Relaxed structures from a DFT study of As on Al's site at the Al core of the 30° Shockley partial in AlAs (F-43m)

They can include metastable forms and reference structures, such as a clean host or a free molecule. Learned potentials proposed many of the starting structures, and made any amorphous part.

The host alone in the perfect supercell (288 Al and 288 As atoms), relaxed in r2SCAN:
576
Lattice="20.8685 -19.675 0 20.8685 19.675 0 0 0 16.0646" pbc="T T T"
As 20.868 -17.216 0
Al 23.187 -16.396 0
As 16.231 -13.936 0
As 23.187 -13.936 0
Al 18.55 -13.117 0
Al 25.506 -13.117 0
As 11.594 -10.657 0
As 18.55 -10.657 0
As 25.506 -10.657 0
Al 13.912 -9.838 0
Al 20.869 -9.838 0
Al 27.825 -9.838 0
As 13.912 -7.378 0
As 20.869 -7.378 0
As 27.825 -7.378 0
Al 9.275 -6.558 0
Al 16.231 -6.558 0
Al 23.187 -6.558 0
Al 30.143 -6.558 0
As 9.275 -4.099 0
As 16.231 -4.099 0
As 23.187 -4.099 0
As 30.143 -4.099 0
As 37.099 -4.099 0
Al 4.637 -3.279 0
Al 11.594 -3.279 0
Al 18.55 -3.279 0
Al 25.506 -3.279 0
Al 32.462 -3.279 0
As 4.637 -0.82 0
As 11.594 -0.82 0
As 18.55 -0.82 0
As 25.506 -0.82 0
As 32.462 -0.82 0
As 39.418 -0.82 0
Al 0 0 0
Al 6.956 0 0
Al 13.912 0 0
Al 20.869 0 0
Al 27.825 0 0
Al 34.781 0 0
As 6.956 2.459 0
As 13.912 2.459 0
As 20.869 2.459 0
As 27.825 2.459 0
As 34.781 2.459 0
Al 9.275 3.279 0
Al 16.231 3.279 0
Al 23.187 3.279 0
Al 30.143 3.279 0
Al 37.099 3.279 0
As 9.275 5.738 0
As 16.231 5.739 0
As 23.187 5.738 0
As 30.143 5.738 0
Al 11.594 6.558 0
Al 18.55 6.558 0
Al 25.506 6.558 0
Al 32.462 6.558 0
As 11.594 9.018 0
As 18.55 9.018 0
As 25.506 9.018 0
Al 13.912 9.837 0
Al 20.869 9.837 0
Al 27.825 9.837 0
As 13.912 12.297 0
As 20.869 12.297 0
As 27.825 12.297 0
Al 16.231 13.117 0
Al 23.187 13.117 0
As 23.187 15.576 0
Al 18.55 16.396 0
Al 19.709 -16.396 2.008
As 19.709 -13.936 2.008
As 26.665 -13.936 2.008
Al 15.072 -13.117 2.008
Al 22.028 -13.117 2.008
As 15.072 -10.657 2.008
As 22.028 -10.657 2.008
As 28.984 -10.657 2.008
Al 10.434 -9.838 2.008
Al 17.39 -9.838 2.008
Al 24.346 -9.838 2.008
As 10.434 -7.378 2.008
As 17.39 -7.378 2.008
As 24.346 -7.378 2.008
As 31.303 -7.378 2.008
Al 12.753 -6.558 2.008
Al 19.709 -6.558 2.008
Al 26.665 -6.558 2.008
Al 33.621 -6.558 2.008
As 5.797 -4.099 2.008
As 12.753 -4.099 2.008
As 19.709 -4.099 2.008
As 26.665 -4.099 2.008
As 33.621 -4.099 2.008
Al 8.116 -3.279 2.008
Al 15.072 -3.279 2.008
Al 22.028 -3.279 2.008
Al 28.984 -3.279 2.008
Al 35.94 -3.279 2.008
As 1.159 -0.82 2.008
As 8.116 -0.82 2.008
As 15.072 -0.82 2.008
As 22.028 -0.82 2.008
As 28.984 -0.82 2.008
As 35.94 -0.82 2.008
Al 3.478 0 2.008
Al 10.434 0 2.008
Al 17.39 0 2.008
Al 24.346 0 2.008
Al 31.303 0 2.008
Al 38.259 0 2.008
As 3.478 2.459 2.008
As 10.434 2.459 2.008
As 17.39 2.459 2.008
As 24.346 2.459 2.008
As 31.303 2.459 2.008
As 38.259 2.459 2.008
Al 5.797 3.279 2.008
Al 12.753 3.279 2.008
Al 19.709 3.279 2.008
Al 26.665 3.279 2.008
Al 33.621 3.279 2.008
As 12.753 5.738 2.008
As 19.709 5.738 2.008
As 26.665 5.738 2.008
As 33.621 5.738 2.008
Al 8.116 6.558 2.008
Al 15.072 6.558 2.008
Al 22.028 6.558 2.008
Al 28.984 6.558 2.008
As 15.072 9.018 2.008
As 22.028 9.018 2.008
As 28.984 9.018 2.008
Al 10.434 9.838 2.008
Al 17.39 9.837 2.008
Al 24.346 9.837 2.008
As 17.39 12.297 2.008
As 24.346 12.297 2.008
Al 19.709 13.117 2.008
Al 26.665 13.117 2.008
As 19.709 15.576 2.008
Al 22.028 16.396 2.008
As 20.868 -17.216 4.016
Al 23.187 -16.396 4.016
As 16.231 -13.936 4.016
As 23.187 -13.936 4.016
Al 18.55 -13.117 4.016
Al 25.506 -13.117 4.016
As 11.594 -10.657 4.016
As 18.55 -10.657 4.016
As 25.506 -10.657 4.016
Al 13.912 -9.838 4.016
Al 20.869 -9.838 4.016
Al 27.825 -9.838 4.016
As 13.912 -7.378 4.016
As 20.869 -7.378 4.016
As 27.825 -7.378 4.016
Al 9.275 -6.558 4.016
Al 16.231 -6.558 4.016
Al 23.187 -6.558 4.016
Al 30.143 -6.558 4.016
As 9.275 -4.099 4.016
As 16.231 -4.099 4.016
As 23.187 -4.099 4.016
As 30.143 -4.099 4.016
As 37.099 -4.099 4.016
Al 4.637 -3.279 4.016
Al 11.594 -3.279 4.016
Al 18.55 -3.279 4.016
Al 25.506 -3.279 4.016
Al 32.462 -3.279 4.016
As 4.637 -0.82 4.016
As 11.594 -0.82 4.016
As 18.55 -0.82 4.016
As 25.506 -0.82 4.016
As 32.462 -0.82 4.016
As 39.418 -0.82 4.016
Al 0 0 4.016
Al 6.956 0 4.016
Al 13.912 0 4.016
Al 20.869 0 4.016
Al 27.825 0 4.016
Al 34.781 0 4.016
As 6.956 2.459 4.016
As 13.912 2.459 4.016
As 20.869 2.459 4.016
As 27.825 2.459 4.016
As 34.781 2.459 4.016
Al 9.275 3.279 4.016
Al 16.231 3.279 4.016
Al 23.187 3.279 4.016
Al 30.143 3.279 4.016
Al 37.099 3.279 4.016
As 9.275 5.738 4.016
As 16.231 5.739 4.016
As 23.187 5.738 4.016
As 30.143 5.738 4.016
Al 11.594 6.558 4.016
Al 18.55 6.558 4.016
Al 25.506 6.558 4.016
Al 32.462 6.558 4.016
As 11.594 9.018 4.016
As 18.55 9.018 4.016
As 25.506 9.018 4.016
Al 13.912 9.837 4.016
Al 20.869 9.837 4.016
Al 27.825 9.837 4.016
As 13.912 12.297 4.016
As 20.869 12.297 4.016
As 27.825 12.297 4.016
Al 16.231 13.117 4.016
Al 23.187 13.117 4.016
As 23.187 15.576 4.016
Al 18.55 16.396 4.016
Al 19.709 -16.396 6.024
As 19.709 -13.936 6.024
As 26.665 -13.936 6.024
Al 15.072 -13.117 6.024
Al 22.028 -13.117 6.024
As 15.072 -10.657 6.024
As 22.028 -10.657 6.024
As 28.984 -10.657 6.024
Al 10.434 -9.838 6.024
Al 17.39 -9.838 6.024
Al 24.346 -9.838 6.024
As 10.434 -7.378 6.024
As 17.39 -7.378 6.024
As 24.346 -7.378 6.024
As 31.303 -7.378 6.024
Al 12.753 -6.558 6.024
Al 19.709 -6.558 6.024
Al 26.665 -6.558 6.024
Al 33.621 -6.558 6.024
As 5.797 -4.099 6.024
As 12.753 -4.099 6.024
As 19.709 -4.099 6.024
As 26.665 -4.099 6.024
As 33.621 -4.099 6.024
Al 8.116 -3.279 6.024
Al 15.072 -3.279 6.024
Al 22.028 -3.279 6.024
Al 28.984 -3.279 6.024
Al 35.94 -3.279 6.024
As 1.159 -0.82 6.024
As 8.116 -0.82 6.024
As 15.072 -0.82 6.024
As 22.028 -0.82 6.024
As 28.984 -0.82 6.024
As 35.94 -0.82 6.024
Al 3.478 0 6.024
Al 10.434 0 6.024
Al 17.39 0 6.024
Al 24.346 0 6.024
Al 31.303 0 6.024
Al 38.259 0 6.024
As 3.478 2.459 6.024
As 10.434 2.459 6.024
As 17.39 2.459 6.024
As 24.346 2.459 6.024
As 31.303 2.459 6.024
As 38.259 2.459 6.024
Al 5.797 3.279 6.024
Al 12.753 3.279 6.024
Al 19.709 3.279 6.024
Al 26.665 3.279 6.024
Al 33.621 3.279 6.024
As 12.753 5.738 6.024
As 19.709 5.738 6.024
As 26.665 5.738 6.024
As 33.621 5.738 6.024
Al 8.116 6.558 6.024
Al 15.072 6.558 6.024
Al 22.028 6.558 6.024
Al 28.984 6.558 6.024
As 15.072 9.018 6.024
As 22.028 9.018 6.024
As 28.984 9.018 6.024
Al 10.434 9.838 6.024
Al 17.39 9.837 6.024
Al 24.346 9.837 6.024
As 17.39 12.297 6.024
As 24.346 12.297 6.024
Al 19.709 13.117 6.024
Al 26.665 13.117 6.024
As 19.709 15.576 6.024
Al 22.028 16.396 6.024
As 20.868 -17.216 8.032
Al 23.187 -16.396 8.032
As 16.231 -13.936 8.032
As 23.187 -13.936 8.032
Al 18.55 -13.117 8.032
Al 25.506 -13.117 8.032
As 11.594 -10.657 8.032
As 18.55 -10.657 8.032
As 25.506 -10.657 8.032
Al 13.912 -9.838 8.032
Al 20.869 -9.838 8.032
Al 27.825 -9.838 8.032
As 13.912 -7.378 8.032
As 20.869 -7.378 8.032
As 27.825 -7.378 8.032
Al 9.275 -6.558 8.032
Al 16.231 -6.558 8.032
Al 23.187 -6.558 8.032
Al 30.143 -6.558 8.032
As 9.275 -4.099 8.032
As 16.231 -4.099 8.032
As 23.187 -4.099 8.032
As 30.143 -4.099 8.032
As 37.099 -4.099 8.032
Al 4.637 -3.279 8.032
Al 11.594 -3.279 8.032
Al 18.55 -3.279 8.032
Al 25.506 -3.279 8.032
Al 32.462 -3.279 8.032
As 4.637 -0.82 8.032
As 11.594 -0.82 8.032
As 18.55 -0.82 8.032
As 25.506 -0.82 8.032
As 32.462 -0.82 8.032
As 39.418 -0.82 8.032
Al 0 0 8.032
Al 6.956 0 8.032
Al 13.912 0 8.032
Al 20.869 0 8.032
Al 27.825 0 8.032
Al 34.781 0 8.032
As 6.956 2.459 8.032
As 13.912 2.459 8.032
As 20.869 2.459 8.032
As 27.825 2.459 8.032
As 34.781 2.459 8.032
Al 9.275 3.279 8.032
Al 16.231 3.279 8.032
Al 23.187 3.279 8.032
Al 30.143 3.279 8.032
Al 37.099 3.279 8.032
As 9.275 5.738 8.032
As 16.231 5.739 8.032
As 23.187 5.738 8.032
As 30.143 5.738 8.032
Al 11.594 6.558 8.032
Al 18.55 6.558 8.032
Al 25.506 6.558 8.032
Al 32.462 6.558 8.032
As 11.594 9.018 8.032
As 18.55 9.018 8.032
As 25.506 9.018 8.032
Al 13.912 9.837 8.032
Al 20.869 9.837 8.032
Al 27.825 9.837 8.032
As 13.912 12.297 8.032
As 20.869 12.297 8.032
As 27.825 12.297 8.032
Al 16.231 13.117 8.032
Al 23.187 13.117 8.032
As 23.187 15.576 8.032
Al 18.55 16.396 8.032
Al 19.709 -16.396 10.04
As 19.709 -13.936 10.04
As 26.665 -13.936 10.04
Al 15.072 -13.117 10.04
Al 22.028 -13.117 10.04
As 15.072 -10.657 10.04
As 22.028 -10.657 10.04
As 28.984 -10.657 10.04
Al 10.434 -9.838 10.04
Al 17.39 -9.838 10.04
Al 24.346 -9.838 10.04
As 10.434 -7.378 10.04
As 17.39 -7.378 10.04
As 24.346 -7.378 10.04
As 31.303 -7.378 10.04
Al 12.753 -6.558 10.04
Al 19.709 -6.558 10.04
Al 26.665 -6.558 10.04
Al 33.621 -6.558 10.04
As 5.797 -4.099 10.04
As 12.753 -4.099 10.04
As 19.709 -4.099 10.04
As 26.665 -4.099 10.04
As 33.621 -4.099 10.04
Al 8.116 -3.279 10.04
Al 15.072 -3.279 10.04
Al 22.028 -3.279 10.04
Al 28.984 -3.279 10.04
Al 35.94 -3.279 10.04
As 1.159 -0.82 10.04
As 8.116 -0.82 10.04
As 15.072 -0.82 10.04
As 22.028 -0.82 10.04
As 28.984 -0.82 10.04
As 35.94 -0.82 10.04
Al 3.478 0 10.04
Al 10.434 0 10.04
Al 17.39 0 10.04
Al 24.346 0 10.04
Al 31.303 0 10.04
Al 38.259 0 10.04
As 3.478 2.459 10.04
As 10.434 2.459 10.04
As 17.39 2.459 10.04
As 24.346 2.459 10.04
As 31.303 2.459 10.04
As 38.259 2.459 10.04
Al 5.797 3.279 10.04
Al 12.753 3.279 10.04
Al 19.709 3.279 10.04
Al 26.665 3.279 10.04
Al 33.621 3.279 10.04
As 12.753 5.738 10.04
As 19.709 5.738 10.04
As 26.665 5.738 10.04
As 33.621 5.738 10.04
Al 8.116 6.558 10.04
Al 15.072 6.558 10.04
Al 22.028 6.558 10.04
Al 28.984 6.558 10.04
As 15.072 9.018 10.04
As 22.028 9.018 10.04
As 28.984 9.018 10.04
Al 10.434 9.838 10.04
Al 17.39 9.837 10.04
Al 24.346 9.837 10.04
As 17.39 12.297 10.04
As 24.346 12.297 10.04
Al 19.709 13.117 10.04
Al 26.665 13.117 10.04
As 19.709 15.576 10.04
Al 22.028 16.396 10.04
As 20.868 -17.216 12.048
Al 23.187 -16.396 12.048
As 16.231 -13.936 12.048
As 23.187 -13.936 12.048
Al 18.55 -13.117 12.048
Al 25.506 -13.117 12.048
As 11.594 -10.657 12.048
As 18.55 -10.657 12.048
As 25.506 -10.657 12.048
Al 13.912 -9.838 12.048
Al 20.869 -9.838 12.048
Al 27.825 -9.838 12.048
As 13.912 -7.378 12.048
As 20.869 -7.378 12.048
As 27.825 -7.378 12.048
Al 9.275 -6.558 12.048
Al 16.231 -6.558 12.048
Al 23.187 -6.558 12.048
Al 30.143 -6.558 12.048
As 9.275 -4.099 12.048
As 16.231 -4.099 12.048
As 23.187 -4.099 12.048
As 30.143 -4.099 12.048
As 37.099 -4.099 12.048
Al 4.637 -3.279 12.048
Al 11.594 -3.279 12.048
Al 18.55 -3.279 12.048
Al 25.506 -3.279 12.048
Al 32.462 -3.279 12.048
As 4.637 -0.82 12.048
As 11.594 -0.82 12.048
As 18.55 -0.82 12.048
As 25.506 -0.82 12.048
As 32.462 -0.82 12.048
As 39.418 -0.82 12.048
Al 0 0 12.048
Al 6.956 0 12.048
Al 13.912 0 12.048
Al 20.869 0 12.048
Al 27.825 0 12.048
Al 34.781 0 12.048
As 6.956 2.459 12.048
As 13.912 2.459 12.048
As 20.869 2.459 12.048
As 27.825 2.459 12.048
As 34.781 2.459 12.048
Al 9.275 3.279 12.048
Al 16.231 3.279 12.048
Al 23.187 3.279 12.048
Al 30.143 3.279 12.048
Al 37.099 3.279 12.048
As 9.275 5.738 12.048
As 16.231 5.739 12.048
As 23.187 5.738 12.048
As 30.143 5.738 12.048
Al 11.594 6.558 12.048
Al 18.55 6.558 12.048
Al 25.506 6.558 12.048
Al 32.462 6.558 12.048
As 11.594 9.018 12.048
As 18.55 9.018 12.048
As 25.506 9.018 12.048
Al 13.912 9.837 12.048
Al 20.869 9.837 12.048
Al 27.825 9.837 12.048
As 13.912 12.297 12.048
As 20.869 12.297 12.048
As 27.825 12.297 12.048
Al 16.231 13.117 12.048
Al 23.187 13.117 12.048
As 23.187 15.576 12.048
Al 18.55 16.396 12.048
Al 19.709 -16.396 14.056
As 19.709 -13.936 14.056
As 26.665 -13.936 14.056
Al 15.072 -13.117 14.056
Al 22.028 -13.117 14.056
As 15.072 -10.657 14.056
As 22.028 -10.657 14.056
As 28.984 -10.657 14.056
Al 10.434 -9.838 14.056
Al 17.39 -9.838 14.056
Al 24.346 -9.838 14.056
As 10.434 -7.378 14.056
As 17.39 -7.378 14.056
As 24.346 -7.378 14.056
As 31.303 -7.378 14.056
Al 12.753 -6.558 14.056
Al 19.709 -6.558 14.056
Al 26.665 -6.558 14.056
Al 33.621 -6.558 14.056
As 5.797 -4.099 14.056
As 12.753 -4.099 14.056
As 19.709 -4.099 14.056
As 26.665 -4.099 14.056
As 33.621 -4.099 14.056
Al 8.116 -3.279 14.056
Al 15.072 -3.279 14.056
Al 22.028 -3.279 14.056
Al 28.984 -3.279 14.056
Al 35.94 -3.279 14.056
As 1.159 -0.82 14.056
As 8.116 -0.82 14.056
As 15.072 -0.82 14.056
As 22.028 -0.82 14.056
As 28.984 -0.82 14.056
As 35.94 -0.82 14.056
Al 3.478 0 14.056
Al 10.434 0 14.056
Al 17.39 0 14.056
Al 24.346 0 14.056
Al 31.303 0 14.056
Al 38.259 0 14.056
As 3.478 2.459 14.056
As 10.434 2.459 14.056
As 17.39 2.459 14.056
As 24.346 2.459 14.056
As 31.303 2.459 14.056
As 38.259 2.459 14.056
Al 5.797 3.279 14.056
Al 12.753 3.279 14.056
Al 19.709 3.279 14.056
Al 26.665 3.279 14.056
Al 33.621 3.279 14.056
As 12.753 5.738 14.056
As 19.709 5.738 14.056
As 26.665 5.738 14.056
As 33.621 5.738 14.056
Al 8.116 6.558 14.056
Al 15.072 6.558 14.056
Al 22.028 6.558 14.056
Al 28.984 6.558 14.056
As 15.072 9.018 14.056
As 22.028 9.018 14.056
As 28.984 9.018 14.056
Al 10.434 9.838 14.056
Al 17.39 9.837 14.056
Al 24.346 9.837 14.056
As 17.39 12.297 14.056
As 24.346 12.297 14.056
Al 19.709 13.117 14.056
Al 26.665 13.117 14.056
As 19.709 15.576 14.056
Al 22.028 16.396 14.056
